DFT results

formula, space group, case, theory, surface energy [J/m²]
Dy4Cu6S9, P-3m1, (0001) surface, DFT (r2SCAN), 0.35
TiSn6O8, F-43m, (111) surface, r2SCAN+rVV10, 0.53